[DFT (PBE)] CuPt in P4/mmm, at 3 GPa: lattice constant a = 2.759 Å, lattice constant c = 3.605 Å, density = 15.65 g/cm³, mean distance to the nearest neighbour = 2.656 Å, shortest distance from Pt to its first shell of neighbours = 2.656 Å, longest distance from Pt to its first shell of neighbours = 2.759 Å; vs measured: CuPt (rhombohedral mineral, R-3m) at ambient pressure: density = 15.63 g/cm³ (calculated from X-ray cell)
[DFT (PBEsol)] α-Mg3Sb2, ε_[0001] = -1.6%, uniaxial: lowest optical phonon at the zone centre (negative if imaginary) = 75.43 cm⁻¹
[DFT (PBEsol)] trigonal TiHfBa2Se6 in P-3m1, ε_[0001] = +2%, uniaxial: theoretical band gap = 0.0 eV
[PET-OMat-S (machine-learned potential)] rhombohedral PdNiCoIrSi8 in R3m: elastic constant C44 = 42.94 GPa
[DFT (PBEsol)] orthorhombic HfCe2O6 in Immm: lattice constant a = 3.745 Å, lattice constant b = 5.275 Å, lattice constant c = 11.14 Å, density = 8.371 g/cm³, mean distance to the nearest neighbour = 2.225 Å, shortest distance from O to its first shell of neighbours = 2.185 Å
[GW (G0W0@LDA)] hexagonal YSeH in P-6m2, biaxially strained by +1.5% in the (0001) plane: theoretical band gap = 2.1 eV
[r2SCAN meta-GGA] antiperovskite Mn4N in Pm-3m: magnetic moment = 2.8 μB per atom; vs measured: saturation moment per atom = 0.2 μB (0 K)
[DFT (PBE)] TiSn3O8 in Immm, -4.5% uniaxial strain along [100] (remark: without LO-TO splitting): highest zone-center phonon = 730 cm⁻¹